Calculated properties

Within rev-vdW-DF2, the reaction AlH(N(CH3)2)2* → Al(N(CH3)2)2* + H* on Al-terminated NiAl(100) (remark: this method puts whole depositions too far uphill) is found to have an energy change of the surface reaction, each species adsorbed on its own of 0.09 eV.
Within rev-vdW-DF2, bond cleavage in adsorbed SiF2CH3 yielding SiFCH3* + F* on the Mo/Si termination of tetragonal MoSi2(110) (remark: not checked against measurements) is found to have an energy change of the surface reaction, each species adsorbed on its own of 0.53 eV.
the reaction Zr(CH3O)(MeCp)2(CH2)* → Zr(CH3O)(MeCp)2* + CH2* on Al-terminated D023-ZrAl3(110) was studied in rev-vdW-DF2 (remark: this method puts whole depositions too far uphill), where its energy change of the surface reaction, each species adsorbed on its own equals -0.23 eV.
Within r2SCAN+rVV10//rev-vdW-DF2, the reaction HCl* → Cl* + H* on Al/Cu-terminated η2-CuAl(001) (axes b < c < a) (remark: not checked against measurements) is found to have an energy change of the surface reaction, each species adsorbed on its own of -1.69 eV.
COH* dissociation to CO* + H* at the (100) surface of iridium was studied in optB88-vdW//rev-vdW-DF2 (remark: not checked against measurements), where its energy change of the surface reaction, each species adsorbed on its own equals -0.96 eV.
The ligand transfer F* + HBr → Br* + HF, which hands Br to a top In atom (originally bonded to 3 O and 3 F) on fluorine-terminated bixbyite-type In2O3(111) with a F surface density of 3.4 nm⁻² (lateral cell area of 1.78 nm²) was studied in rev-vdW-DF2//r2SCAN+rVV10 (remark: not checked against measurements), where its reaction energy ΔE = E(separated products) − E(separated reactants) equals -0.54 eV, its energy of reaction from the isolated reactants to the adsorbed products, without desorption equals -1.02 eV and its energy change on desorption of the gaseous product equals 0.48 eV.
The reaction Si-N + H2 → Si-H + H-N of one molecule with one Si-N bond in hydrogenated amorphous silicon carbonitride (SiCN:H) with 21% H (modelled as Si46N32C26H28) (at one 1.94 Å bond picked for a low transition state, with the attacked Si bonded to 2 N and 2 C, and the leaving N to 3 Si at angles of 103° and 144° to the bond) was studied in rev-vdW-DF2 on r2SCAN+rVV10 geometries (remark: the same calculation in r2SCAN+rVV10 missed its lab check on reaction energies; the glass is a bond-switching model; this glass's gap and easiest reactions may be those of defects), where its reaction energy ΔE referenced to the isolated molecule and the bare glass, negative if favorable equals -0.25 eV.
Within optB88-vdW//rev-vdW-DF2, the reaction SiH4* → SiH3* + H* on Si-terminated MnP-type RhSi(011) (axes b < a < c) precovered with 15.2 Si per nm² (1.58 nm² cell) (remark: not checked against measurements) is found to have an energy change of the surface reaction, each species adsorbed on its own of -0.84 eV.
The etch step SF4(g) → F (on 1 Ga) + SF3 (on 1 P) (SF4 breaking its S-F bond) on clean GaP(110) surface (lateral cell area of 1.25 nm²) was studied in RPBE//r2SCAN+rVV10 (remark: not checked against measurements), where its ΔE_rxn (separated reactants → product) equals -0.14 eV.
the reaction Ta(NH3)Cp(CO)* → Ta(NH3)(Cp)* + CO* on N-terminated ε-TaN(10-11) was studied in rev-vdW-DF2 (remark: this method puts whole depositions too far uphill), where its energy change of the surface reaction, each species adsorbed on its own equals 0.73 eV.
Within ωB97M-V//r2SCAN+rVV10, the ligand transfer F* + NbCl5 → Cl* + NbFCl4, which hands Cl to a top Al atom (originally bonded to 5 F) on α-AlF3(01-12) at its fivefold site (1.92 nm² cell) (remark: not checked against measurements; the ligand ends on another atom) is found to have a reaction energy from the most strongly bound state found to the separated products of 2.17 eV.
the reaction AlF* + H* → Al* + HF* on Rh(100) was studied in r2SCAN+rVV10//rev-vdW-DF2 (remark: this method puts whole depositions too far uphill), where its energy change of the surface reaction, each species adsorbed on its own equals 2.27 eV.
Within RPBE//rev-vdW-DF2, the reaction SiH2Cl2* → SiHCl2* + H* on Si-terminated CoSi2(111) precovered with 1.3 iPr-amd per nm² (1.49 nm² cell, iPr-amd: N,N'-diisopropylacetamidinate) (remark: not checked against measurements) is found to have an energy change of the surface reaction, each species adsorbed on its own of -0.11 eV.
The reaction O-Si(OEt)3* → O-SiH(OEt)2* + MeCH=O (β-hydride elimination; following O-H* + Si(OEt)4 → O-Si(OEt)3* + EtOH; the grafted Si is bonded to one O of the surface) on α-cristobalite SiO2(101) surface with a single-silanol density of 4.9 nm⁻² (1.63 nm² slab cell) was studied in RPBE//r2SCAN+rVV10 (remark: not checked against measurements), where its reaction energy to the separated products equals 1.40 eV, its energy change of reaction up to the adsorbed products equals 1.64 eV and its ΔE_des of the gaseous product equals -0.23 eV.
Within rev-vdW-DF2 on r2SCAN+rVV10 geometries, the reaction Si-O + HBr → Si-Br + H-O of one molecule with one Si-O bond in MgSiO3 with an amorphous structure (lowest value found among bonds of this type) (remark: the same calculation in r2SCAN+rVV10 missed its lab check on reaction energies; a learned potential made the glass; the search is unsure in glasses with a metal; the attacked bond doesn't fully break) is found to have a reaction energy ΔE referenced to the isolated molecule and the bare glass, negative if favorable of 0.65 eV.
The etch step *PtF5 + *F → PtF6(g) (the Pt is an adatom, and takes F from the terrace) on Pt(111) bearing 3.7 terrace F per nm² (lateral cell area of 1.07 nm²) was studied in r2SCAN+rVV10 (remark: not checked against measurements), where its ΔE_rxn with the product adsorbed in its lowest-energy form found equals 0.16 eV.